Within r2SCAN, Y3Cu3Al8 (Immm) is found to have a bulk elastic modulus of 88 GPa.
tetragonal Ba2ZnS2F2 (P-4m2) was studied in r2SCAN, where its bulk elastic modulus equals 59 GPa.
Within r2SCAN, cubic HfCu4In (F-43m) is found to have a bulk elastic modulus of 145 GPa.
Within r2SCAN, CaAu(SeO3)2 (C2/c) is found to have a bulk elastic modulus of 52 GPa.
Within r2SCAN, tetragonal YMg4Pd5 (P4/mmm) is found to have a bulk elastic modulus of 98 GPa.
hexagonal SrAgBi (P6_3/mmc) was studied in r²SCAN+rVV10, where its bulk elastic modulus equals 44 GPa.
trigonal CaGeF6 (P312) was studied in r2SCAN, where its bulk elastic modulus equals 46 GPa.
Within r²SCAN+rVV10, monoclinic BaAgNbS4 (P2_1/m) is found to have a bulk elastic modulus of 31 GPa.